Simulation summary

We ran LDA on ZnAlAsS (R3m) and found that its theoretical direct band gap is 1.107 eV.
We ran HSE12 on Y2SSe2 (No. 71) (lattice fixed to that of Sc2SSe2) and found that its theoretical direct band gap is 1.966 eV.
We ran DD-RSH-CAM on Rb2PtTe2 (Immm) and found that its theoretical direct band gap is 2.710 eV.
We ran HSE06 on Ca3MgO4 (Cmmm) (+1.6% uniaxial strain along [001], other dimensions held) and found that its theoretical direct band gap is 5.594 eV.
We ran rVV10 on HfZrPtSe6 (No. 8) and found that its theoretical direct band gap is 0.682 eV.
When HfFeCoGa (No. 216) is calculated with HSE06, the theoretical direct band gap is 0.927 eV, the GH is 137.8 GPa, the E_VRH is 335.5 GPa, the C11 is 361.6 GPa, the C12 is 116.2 GPa and the C44 is 148.9 GPa.
We ran DD-r2SCANH+SOC on TeOBr2 (Pca21) and found that its theoretical direct band gap is 3.139 eV.
When LiCa2PO (No. 123) is calculated with CAM-B3LYP, the theoretical direct band gap is 3.991 eV.